Simulation summary

Tl3OBr (space group P63/mmc)
functional: r2SCAN+rVV10
mean atoms-in-molecules (AIM) charge on Tl: 0.63 e
mean atoms-in-molecules (AIM) charge on O: -1.18 e
mean atoms-in-molecules (AIM) charge on Br: -0.69 e